Task: estimate the hybrid DFT (HSE06) result for InTlRbCsO4 in No. 10 (remark: doubtful: it includes the strain energy of another functional's geometry).
Answer: energy of mixing from Rb2TlInO4 and Cs2TlInO4 in the P2/m structure 1.057 meV/atom